With GGA-PBEsol, we obtain for Au4SnSiBi4 (space group Pm) (biaxial ε∥ = +1.5%, (001) plane) a volume of 25 Å³ per atom.
With HSE, we obtain for Zn3Sc2Ge (space group R-3m) (remark: without LO-TO splitting) a highest zone-center phonon of 275 cm⁻¹.
Calculations on Bi2Cd2Sr (space group P-3m1) with GGA-PBEsol yield a density of states within about 0.2 eV of the Fermi level of 0.060 states/eV per atom, a shear modulus (Hill average) of 12.45 GPa, a Young's modulus (Hill average) of 33.59 GPa, an elastic constant C11 of 66.39 GPa, an elastic constant C12 of 28.73 GPa and an elastic constant C13 of 23.08 GPa.
With GGA-PBEsol, we obtain for GaYO2S (space group P4mm) a lowest optical phonon at the zone centre (negative if imaginary) of 157.5 cm⁻¹, a mean electronic relative permittivity of 5.106 and a long-wavelength refractive index (mean over directions) of 2.260.
Calculations on TiCaO3 (space group R-3) with PET-OMAD-S (machine-learned potential) yield an elastic constant C44 of 58.04 GPa, a highest zone-centre vibration of the computed cell of 681.1 cm⁻¹, a Poisson's ratio (Hill average) of 0.310, a longitudinal speed of sound in a polycrystal of 7.697 km/s, a transverse speed of sound in a polycrystal of 4.036 km/s and an elastic Debye temperature of 588.4 K. When TiCaO3 (Pnma) is measured, the Debye temperature is 750 K. When TiCaO3 (perovskite, Pnma) is measured, the Poisson's ratio is 0.25, the longitudinal speed of sound is 8.84 km/s (isotropic aggregate) and the transverse speed of sound is 5.07 km/s (isotropic aggregate value).
With r²SCAN+D3(BJ), we obtain for Cd2SCl2 (space group P-3m1) (remark: doubtful) a lattice thermal conductivity along the c axis at 300 K of 0.920 W/(m K).
With HSE, we obtain for NbWTa2C2 (space group Pm) (remark: doubtful: it includes the strain energy of another functional's geometry) a formation energy of -0.6 eV per atom.
Calculations on GaZnZr (space group C2/m) with r²SCAN yield an electron-phonon coupling constant λ of 0.255 and an electrons' mean free path at 300 K of 8.337 nm.
With DD-PBE0, we obtain for AlGaB2N4 (space group Amm2) (biaxial ε∥ = -1.6%, (001) plane) a theoretical smallest direct gap of 4.912 eV.
Calculations on Pb5ZnS6 (space group P-3m1) with HSE12 yield a theoretical smallest direct gap of 1.034 eV.
Calculations on IrNiSi2 (space group Pmc21) with HSE yield a bulk modulus of 210 GPa.
Calculations on LaH2I (space group P-3m1) with vdW-DF3-opt2 yield a hole mass (harmonic mean over directions) of 1.743 m_e.
Calculations on Ta2K3SbO9 (space group P-3m1) with GGA-PBEsol yield an electron effective mass of 0.84 electron masses.
Calculations on Pt2NiCuAl2 (space group R3m) (+2.25% shear strain between [1-100] and [11-20]) with PET-OMat-S (machine-learned potential) (remark: without LO-TO splitting) yield a highest zone-center phonon of 315 cm⁻¹.
With BLYP, we obtain for Hf2NaN3 (space group P-3m1) (biaxial ε∥ = +1%, (0001) plane) a theoretical band gap of 2.1 eV.
With HSE, we obtain for PbFe2Ba3Se9 (space group P-3m1) a magnetic moment of 0.4 μB per atom.
With r²SCAN, we obtain for Al4GaPSb4 (space group R3m) ((0001) plane strained biaxially by +3%, remaining dimensions unchanged) a theoretical smallest direct gap of 0.374 eV.
With HSEsol, we obtain for Ga4NSb3 (space group Pmm2) (remark: without LO-TO splitting) a highest zone-center phonon of 567 cm⁻¹.
With GGA-PBEsol, we obtain for ZrRb2ClI4Br (space group I4mm) (remark: doubtful: the cell and its end members may not have kept one structure) an energy of mixing from Rb2ZrClBr5 and Rb2ZrClI5 in the I4mm structure of -1.821 meV/atom.
Calculations on Ag5Sr (space group F-43m) with LDA yield a lowest optical phonon at the zone centre (negative if imaginary) of 62.94 cm⁻¹.
Calculations on I3F (space group Cmc21) with PET-MAD-S 1.6+D3(BJ) (machine-learned potential) yield a volume of 36 Å³ per atom.
With r²SCAN+D3(BJ)-ATM, we obtain for TiO2-II (shear strain of +5.4% between the [001] and [100] directions) (remark: without LO-TO splitting) a highest zone-center phonon of 827 cm⁻¹. Measurements on unstrained TiO2 (rutile, P42/mnm) find a highest zone-centre phonon of 826 cm⁻¹ (B2g, highest Raman-active mode).
With GGA-PBEsol, we obtain for NbTaLa2Se8 (space group C2) a formation energy of -1.2 eV per atom.
Calculations on Al2CaTe4 (space group Cccm) with LDA yield an electron effective mass of 0.28 electron masses.